First-principles data

Sr2Zn6Ga3 (P-62m, no. 189) / DFT (PBEsol) / bulk modulus 56 GPa
AlGa3NPAs2 (Cm, no. 8) / r2SCAN meta-GGA / bulk modulus 96 GPa
Al4Se5S (Cm) / HSE06+D3(BJ) / bulk modulus 47 GPa
HfAgGe2 (P4/nmm, no. 129) / DFT (PBEsol) / bulk modulus 125 GPa
Ti6CuGa2 (P-62m, no. 189) / HSE06 hybrid DFT / bulk modulus 137 GPa
Nb3Ir4Zn (P4/mmm, no. 123) / PET-OMat-S (machine-learned potential) / bulk modulus 226 GPa
Al5AsSe4 (Immm, no. 71) / DFT (PBEsol) / bulk modulus 76 GPa
Se (Pm-3m) / DFT (PBEsol) / bulk modulus 83 GPa [expt.: Se (phase not stated): bulk modulus 9.1 GPa (measurement temperature between 1 and 300 K)]